Simulation summary

crystal	symmetry	system	theory	remark	calculated band-gap energy [eV]
Sr₂HfPbO₆	Fm3̄m	under 3 GPa pressure	optB88-vdW	-	2.7
Ge₂ScGaS₅	P3m1	-	r²SCAN	doubtful: the gap is so narrow that the bands may be crossed or inverted	0.1
NaSnO₃	P4mm	-	DFT-LDA	-	0.0
In4BrSe2S	Cm	-	GGA-PBE	-	0.0